{"formula": "Ba3SrCd4Sb4Br4", "sg": "Pm", "xc": "r2SCAN0", "remark": "doubtful: it includes the strain energy of another functional's geometry", "mixing energy relative to SrCdSbBr and BaCdSbBr in the R-3m structure [meV per atom]": -1.138}